Computed values

Crystal	Space group	Case	Method	Remark	Result
TaWN	P4/nmm, No. 129	(100) slab, 9.2 Å thick	HSE12s	-	computed E_g 0.00 eV
B2 NiMn	Pm-3m, No. 221	Bi on the Ni site, with 6.25% bismuth	r2SCAN	-	D(E) averaged from about 0.4 eV below to about 0.4 eV above E_F 0.510 states/eV per atom; spin polarisation near the Fermi level -39.41 %; total spin moment per cell 75.49 μ_B; maximum site-projected spin moment 3.902 μ_B
Y6Sb2AsTe3	P-1, No. 2	-	mBEEF	-	D(E) averaged from about 0.4 eV below to about 0.4 eV above E_F 0.355 states/eV per atom
AlSbSe4	C2/m, No. 12	neutral Al vacancy, 36-atom host supercell, chemical potentials taken from the elemental phases	SevenNet-0 (machine-learned potential)	doubtful: it includes the strain energy of another functional's geometry	formation enthalpy 2.97 eV